r2SCAN predicts that hexagonal Cu$_5$Si in P-62m has a ⟨q$_{Bader}$⟩(Cu) of -0.01 e and a ⟨q$_{Bader}$⟩(Si) of 0.07 e.